First-principles data

Li3TaO4 (P2/c) was studied in DFT-r2SCAN, where its C44 equals 96.4 GPa, its C55 equals 94.3 GPa, its C66 equals 34.6 GPa, its C15 equals -3.0 GPa, its C25 equals -2.6 GPa and its C35 equals -5.5 GPa.

Ba6Bi2Al12O27 (R3, no. 146) was studied in DFT-r2SCAN, where its average Bader charge of Ba equals 1.63 e, its average Bader charge of Bi equals 1.84 e, its average Bader charge of Al equals 2.56 e and its average Bader charge of O equals -1.64 e.

Within DFT-r2SCAN, La2ZnZrO6 (R-3) is found to have an average electron effective mass of 2.90 m₀.

Within DFT-r2SCAN, LiVO2(IO3)2 (P21/c) is found to have a convex hull distance ΔE_hull of 0.0 meV/atom, an E_coh of 3.84 eV/atom, a crystal density of 4.67 g/cm3 and a formation energy with SOC of -1.205 eV/atom.

La3TiP5 (P63/mcm) was studied in DFT-r2SCAN, where its ρλ product along the least favorable axis equals 64.1 ×10⁻¹⁶ Ω m².

C15H16N2O4 (P-1, no. 2) was studied in r²SCAN + SOC, where its band gap Eg including spin-orbit coupling (r2SCAN) equals 2.78 eV.

Within r²SCAN+rVV10 shifted to the HSE06 gap, PbOsCl6 (C2/c, no. 15) is found to have a calculated E_onset − Eg of 0.03 eV, a direct absorption edge (α = 10 μm⁻¹) of 1.80 eV, an α_direct at λ = 589 nm of 0.088 per μm and a η_max of an ideal 0.5 μm thick solar cell (direct transitions only) of 21.6 %.

Ag2PdO2 (C2/m) was studied in DFT-r2SCAN, where its C44 equals 20.0 GPa, its C55 equals 28.1 GPa, its C66 equals 6.4 GPa, its C15 equals -33.9 GPa, its C25 equals 4.4 GPa and its C35 equals -7.7 GPa.

Within DFT-HSE06, SrMn(PO4)2 (P-3) is found to have a calculated lowest direct bandgap of 3.56 eV.

Au8Zn2Al (C2/m, no. 12) was studied in DFT-r2SCAN, where its average Bader charge of Au equals -0.42 e, its average Bader charge of Zn equals 0.68 e and its average Bader charge of Al equals 2.02 e.

Mg2Sb (I4/mmm, no. 139) was studied in DFT-r2SCAN, where its formation energy from the elements equals -0.36 eV/atom.

C16H18O4 (P21/c, no. 14) was studied in r²SCAN+rVV10, where its shortest H–O distance equals 0.98 Å, its shortest C–H distance equals 1.08 Å, its shortest C–O distance equals 1.36 Å and its distance between nearest carbon atoms equals 1.38 Å.

Within r²SCAN+U, MnUO4 (Imma) is found to have an oxygen 2p occupation number per atom of 4.7 and a centre of gravity of the occupied O 2p states with respect to the top of the valence band of -3.84 eV.

Si2As2O7 (P-1) was studied in r²SCAN+rVV10, where its V/N equals 14.3 A^3/atom.

Within r²SCAN + SOC, Cs2HfBrCl5 (I4mm, no. 107) is found to have a spin-splitting energy ΔE (VB) of 0.00 meV and a SOC-induced conduction-band spin splitting of 0.00 meV.

ErRhB4 (Pbam) was studied in DFT-r2SCAN, where its C44 equals 122 GPa, its C55 equals 134 GPa and its C66 equals 213 GPa.